Computed values

When the reaction [C4H9O3P]H* + Ru(EtCp)2 → [C4H9O3P]Ru(EtCp)* + EtCpH (Ru(EtCp)2 = bis(ethylcyclopentadienyl)ruthenium) at a full inhibitor layer of butylphosphonic acid (bound by BuPO3H2 + H* → PC4H10O3* + H2; 5.1 per nm²) on H/Si(100)-(2×1) at one H per dimer atom (supercell area 1.18 nm², p_gas = 10 Pa) is calculated with transition-state theory on rev-vdW-DF2//r2SCAN+rVV10 (remark: not checked against measurements; from a constrained structure, not a true saddle; with estimated vibrations), the log10 of the forward rate constant from the adsorbed state (s⁻¹) at 250 °C is -54.5. When the reaction [C2H3O2]* + Hf(NEtMe)4 → NEtMe* + [C2H3O2]Hf(NEtMe)3 (Hf(NEtMe)4 = tetrakis(ethylmethylamido)hafnium) at a full inhibitor layer of acetic acid (bound by AcOH + NH2* → C2H3O2* + NH3; 4.3 per nm²), less one molecule per cell, on amorphous Si₃N₄ film surface with NH₂ and NH site densities of 4.3 and 4.3 nm⁻², respectively (supercell area 1.16 nm², p_gas = 10 Pa) is calculated with transition-state theory on rev-vdW-DF2//r2SCAN+rVV10 (remark: not checked against measurements; crowded by its periodic images; from a constrained structure, not a true saddle; its edge-sharing tetrahedra may be unusually reactive; one patch of a glass that a learned potential made; the slab has a lower form; with estimated vibrations), the log10 of the forward rate constant from the adsorbed state (s⁻¹) at 250 °C is -8.2. We ran transition-state theory on rev-vdW-DF2//r2SCAN+rVV10 on the reaction RuO4 → RuO4* (between the inhibitors) at a full inhibitor layer of hexafluoroacetylacetone (enol) (bound by Hhfac → C5HO2F6* + ½ H2; 2.5 per nm²) on clean Ru(0001) surface (supercell area 1.57 nm², p_gas = 10 Pa) (remark: not checked against measurements; from a constrained structure, not a true saddle; the top may be a constrained point on the way into the layer; with estimated vibrations) and found that its log10 of the forward rate constant from the adsorbed state (s⁻¹) at 250 °C is 5.9. We ran transition-state theory on optB88-vdW//r2SCAN+rVV10 on the reaction Hf(NMe2)4 → HfC8H24N4(H)* (in which the surface's O-H bond parts, with what it took from the surface in brackets; Hf(NMe2)4 = tetrakis(dimethylamido)hafnium) at a full inhibitor layer of chlorotrimethylsilane (bound by SiMe3Cl + H* → SiC3H9* + HCl; 2.5 per nm²), less one molecule per cell, on amorphous HfO₂ with 6.7 OH per 100 Å² of surface (supercell area 1.19 nm², p_gas = 10 Pa) (remark: not checked against measurements; one patch of a glass that a learned potential made; with estimated vibrations) and found that its log10 of the forward rate constant from the adsorbed state (s⁻¹) at 250 °C is 7.7. We ran transition-state theory on rev-vdW-DF2//r2SCAN+rVV10 on the reaction MoO2Cl2 → MoO2Cl* + Cl* at a full inhibitor layer of phenol (bound by phenol → C6H5O* + ½ H2; 2.6 per nm²) on bare Mo(110) (1.54 nm² cell, gas at 10 Pa) (remark: not checked against measurements; from a constrained structure, not a true saddle; with estimated vibrations) and found that its log10 of the forward rate constant from the adsorbed state (s⁻¹) at 400 °C is 6.0. When the reaction Hf(NMe2)4 → Hf(NMe2)3* + NMe2* (Hf(NMe2)4 = tetrakis(dimethylamido)hafnium) at a full inhibitor layer of acetylacetone (enol) (bound by Hacac → C5H7O2* + ½ H2; 2.7 per nm²) on clean W(110) surface (supercell area 1.48 nm², p_gas = 10 Pa) is calculated with transition-state theory on optB88-vdW//r2SCAN+rVV10 (remark: not checked against measurements; an unconfirmed saddle; the inhibitors move aside, over an unknown barrier; with estimated vibrations), the log10 of the forward rate constant from the adsorbed state (s⁻¹) at 250 °C is -11.3. When the reaction Ru(CO)3(tmm·H)* + H2 → RuH(CO)3* + tmm·H2 on amorphous Al2O3 with 7.2 OH per nm², carrying the product of O-H* + Ru(tmm)(CO)3 → O-Ru(CO)3(tmm·H)* (1.11 nm² cell, gas at 10 Pa) is calculated with transition-state theory on ωB97M-V//r2SCAN+rVV10 (remark: not checked against measurements; one patch of a glass that a learned potential made; the precursor's own reaction is doubtful; the slab has a lower form), the log10 of the forward rate constant from the adsorbed state (s⁻¹) at 250 °C is -4.0. We ran transition-state theory on ωB97M-V//r2SCAN+rVV10 on the reaction [C4H7O2]* + HfCp(NMe2)3 → NMe2* + [C4H7O2]Hf(C5H5)(NMe2)2 (HfCp(NMe2)3 = (cyclopentadienyl)tris(dimethylamido)hafnium) at a full inhibitor layer of butanoic acid (bound by nPrCOOH + OH* → C4H7O2* + H2O; 3.4 per nm²) on amorphous SiO₂ with 4.1 OH per 100 Å² of surface (supercell area 1.45 nm², p_gas = 10 Pa) (remark: not checked against measurements; from a constrained structure, not a true saddle; one patch of a glass that a learned potential made; the slab has a lower form; with estimated vibrations) and found that its log10 of the forward rate constant from the adsorbed state (s⁻¹) at 250 °C is -8.9. When the reaction O-H* + MoCl5 → O-MoCl4* + HCl at a full inhibitor layer of (dimethylamino)trimethylsilane (bound by SiMe3(NMe2) + H* → SiC3H9* + C2H7N; 3.4 per nm²), less one molecule per cell, on amorphous TiO2 with 4.1 OH per nm² (1.46 nm² cell, gas at 10 Pa) is calculated with transition-state theory on rev-vdW-DF2//r2SCAN+rVV10 (remark: not checked against measurements; one patch of a glass that a learned potential made; with estimated vibrations), the log10 of the forward rate constant from the adsorbed state (s⁻¹) at 400 °C is 7.4. We ran transition-state theory on optB88-vdW//r2SCAN+rVV10 on the reaction HfCp(NMe2)3 → C11H22HfN3* + H* (by C-H scission; HfCp(NMe2)3 = (cyclopentadienyl)tris(dimethylamido)hafnium) at a full inhibitor layer of butylphosphonic acid (bound by BuPO3H2 → PC4H10O3* + ½ H2; 5.4 per nm²) on clean Cu(111) surface (supercell area 1.48 nm², p_gas = 10 Pa) (remark: not checked against measurements; a surface atom is drawn up, over an unknown barrier; from a constrained structure, not a true saddle; the inhibitors move aside, over an unknown barrier; with estimated vibrations) and found that its log10 of the forward rate constant from the adsorbed state (s⁻¹) at 250 °C is -21.6.